When Si substituting for Ga (site 2 of 2) in InGa2AlO6 in R3 (1 in 8) is calculated with DFT (PBEsol), the substitution energy is -0.70 eV. We ran HSE03 on C_i^{0} in TiSiC2 in R3m (28-atom cell) and found that its theoretical widest gap near the Fermi level is 0.924 eV and its theoretical gap between filled and empty levels is 0.924 eV. When the (100) surface plane of AlMo2Li3O6 in C2/m (4.5 Å film) is calculated with DFT (PBE) (remark: doubtful: it includes the strain energy of another functional's geometry), the surface energy is 2.30 J/m2. When the (10-10) surface plane of Ti in P6/mmm (6.6 Å film) is calculated with WC, the theoretical band gap is 0.00 eV. As measured, bulk Ti (hexagonal) has a band gap of 0 eV (a metal, no gap). We ran PET-OMat-S (machine-learned potential) on NbTi5N6 in P-3m1 and found that its shear modulus (Hill average) is 144.6 GPa, its Young's modulus (Hill average) is 369.2 GPa, its elastic constant C11 is 458.0 GPa, its elastic constant C12 is 169.7 GPa, its elastic constant C13 is 198.5 GPa and its elastic constant C33 is 432.4 GPa. When an atomically thin sheet of BiSbSe2Te in R3m (1 layer) is calculated with PET-OMat-S+D3(BJ) (machine-learned potential), the formation energy is -0.18 eV/atom. When an atomically thin sheet of brucite-type CdH2O2 (1 layer) is calculated with r2SCAN meta-GGA, the electron effective mass is 0.45 m_e. When Cl_O (next to 4 Ni) in NiAuO2 in P-4m2 (25% Cl) is calculated with BLYP, the density of states within about 0.4 eV of the Fermi level is 0.588 states/eV per atom, the spin polarisation near the Fermi level is -6.69 %, the net spin moment of the cell is 2.057 μB and the largest spin moment on one atom is 0.848 μB. We ran r2SCAN meta-GGA on Bi_Sn (site 2 of 2) in Sn8AuPd in C2 (1 in 24) and found that its density of states within about 0.4 eV of the Fermi level is 0.390 states/eV per atom. When L1₀-ordered AuAg is calculated with MACE-MPA-0 (machine-learned potential), the volume is 18.0 Å³/atom. We ran r2SCAN meta-GGA on Hf_i^{0} in ZrHfO4 in I41/a (24-atom cell, from the pure elements) (remark: doubtful) and found that its formation energy is 3.55 eV. We ran DFT (PBEsol) on RuScGe in P-62m (remark: doubtful: it includes the strain energy of another functional's geometry) and found that its formation energy is -0.80 eV/atom.